Calculated properties

## conversion of S(O)2(OH)(OOH) and GeH3(GeH3) to H2SO4 and GeH3(OGeH3) in an aqueous medium, purely implicit solvation in pure water, undissociated molecules at 1 M
ωB97M-V/SMD//B3LYP-D4 results
remark: checked against only a few measurements
ΔrG(25 °C): -368.8 kJ/mol
electronic reaction energy ΔE: -371.0 kJ/mol

## solution-phase reaction H3PO4 + Cd(OH)(TeH)(H2O)2 → P(O)(OH)2(OCd(OH)(H2O)2) + TeH2 (solvent: water), purely implicit solvation in pure water, undissociated molecules at 1 M
LC-ωPBE-D3(BJ)/SMD//B3LYP-D4 results
remark: checked against only a few measurements
ΔrG(25 °C): 16.8 kJ/mol

## conversion of SiF3(SiH2SiH3) and H2O to SiF3(OH) and Si2H6 in an aqueous medium, purely implicit solvation in pure water, undissociated molecules at 1 M
DLPNO-CCSD(T)/CBS//B3LYP-D4 plus ωB97M-V/SMD solvation results
remark: checked against only a few measurements
ΔrG(25 °C): -117.1 kJ/mol

## conversion of H2O2 and GeF2(OH)(GeH3) to H2O and GeF2(OH)(OGeH3) in an aqueous medium, purely implicit solvation in pure water, undissociated molecules at 1 M
DLPNO-CCSD(T)/CBS//B3LYP-D4 plus ωB97M-V/SMD solvation results
remark: checked against only a few measurements
ΔrG(25 °C): -349.4 kJ/mol

## the aqueous reaction HOCl + H16OSi10 (SMILES O[SiH]1[SiH]2[SiH2][SiH]3[SiH2][SiH]([SiH2]2)[SiH2][SiH]1[SiH2]3) → HCl + H16O2Si10 (SMILES O[Si]1(O)[SiH]2[SiH2][SiH]3[SiH2][SiH]([SiH2]2)[SiH2][SiH]1[SiH2]3), undissociated molecules at 1 mol/L in pure water, no explicit solvent
ωB97M-V/C-PCM//B3LYP-D4 results
remark: checked against only a few measurements
ΔrG(25 °C): -348.0 kJ/mol

## aqueous reaction between SiF3(Ge(GeH3)3) and H2O yielding SiF3(OH) plus GeH(GeH3)3, purely implicit solvation in pure water, undissociated molecules at 1 M
r²SCAN-D4/SMD//B3LYP-D4 results
remark: checked against only a few measurements
ΔrG(25 °C): -90.4 kJ/mol

## the aqueous reaction SiF2(CH3)(OSiH3) + HF → SiF3(CH3) + SiH3(OH), undissociated molecules at 1 mol/L in pure water, no explicit solvent
LC-ωPBE-D3(BJ)/SMD//B3LYP-D4 results
remark: checked against only a few measurements; the continuum hydrates HF too weakly
ΔrG(25 °C): -18.9 kJ/mol

## conversion of SiH3(CH3) and H2O2 to SiH2(OH)(CH3) and H2O in an aqueous medium, purely implicit solvation in pure water, undissociated molecules at 1 M
DLPNO-CCSD(T)/CBS//B3LYP-D4 plus ωB97M-V/SMD solvation results
remark: checked against only a few measurements
ΔrG(25 °C): -434.9 kJ/mol

## aqueous reaction between SiF3(Si(GeH3)2(SiH3)) and H2O yielding SiF3(OH) plus SiH(GeH3)2(SiH3), purely implicit solvation in pure water, undissociated molecules at 1 M
LC-ωPBE-D3(BJ)/SMD//B3LYP-D4 results
remark: checked against only a few measurements
ΔrG(25 °C): -89.9 kJ/mol

## the aqueous reaction H14F2Si10 (SMILES F[Si]1(F)[SiH]2[SiH2][SiH]3[SiH2][SiH]([SiH2]2)[SiH2][SiH]1[SiH2]3) + NH2OH → H17F2NOSi10 (SMILES NO[Si](F)(F)[SiH]1[SiH2][SiH]2[SiH2][SiH2][SiH2][SiH]([SiH2]2)[SiH2]1), undissociated molecules at 1 mol/L in pure water, no explicit solvent
ωB97M-V/SMD//B3LYP-D4 results
remark: checked against only a few measurements
ΔrG(25 °C): -69.5 kJ/mol
electronic reaction energy ΔE: -110.1 kJ/mol

## conversion of HF and Si(NH2)3(NHSiF3) to SiF4 and Si(NH2)4 in an aqueous medium, purely implicit solvation in pure water, undissociated molecules at 1 M
DLPNO-CCSD(T)/CBS//B3LYP-D4 plus ωB97M-V/SMD solvation results
remark: checked against only a few measurements; the continuum hydrates HF too weakly
ΔrG(25 °C): -35.8 kJ/mol

## aqueous reaction H2O + H16GeO2Si9 (SMILES O[Si]1(O)[SiH]2[SiH2][SiH]3[SiH2][SiH]([SiH2]2)[SiH2][GeH]1[SiH2]3) → H18GeO3Si9 (SMILES O[Si](O)(O)[SiH]1[SiH2][SiH]2[SiH2][GeH2][SiH2][SiH]([SiH2]2)[SiH2]1), purely implicit solvation in pure water, undissociated molecules at 1 M
LC-ωPBE-D3(BJ)/SMD//B3LYP-D4 results
remark: checked against only a few measurements
ΔrG(25 °C): -48.2 kJ/mol